When PbGeS2O8 [R-3m, #166] is calculated with PBEsol, the cell volume per atom is 12.3 Å^3/atom.
When AlB2 (aluminum diboride) [P6/mmm, #191] is calculated with HSE12s, the cell volume per atom is 8.4 Å^3/atom.
When Ba3La3InO9 [R3, #146] is calculated with r²SCAN, the cell volume per atom is 18.8 Å^3/atom.
We ran HSE06 on GdO2 [Fm-3m, #225] and found that its cell volume per atom is 13.7 Å^3/atom.
When Co3Fe3Cu2 [Cmmm, #65] is calculated with HSE06 (remark: doubtful: the cell isn't fully relaxed), the cell volume per atom is 12.1 Å^3/atom.
When B6NAs5 [Pmm2] is calculated with GFN1-xTB (tight binding), the cell volume per atom is 11.8 Å^3/atom.
We ran r2SCAN+D3(BJ) on TaNb2MoS8 [Pmm2] (at 1.5 GPa) and found that its cell volume per atom is 18.6 Å^3/atom.
We ran r2SCAN+rVV10 on Sr2FeNbO6 (strontium iron niobate) [C2/m, #12] (+2.4% uniaxial strain parallel to [010]) (remark: not the ground state) and found that its cell volume per atom is 12.6 Å^3/atom.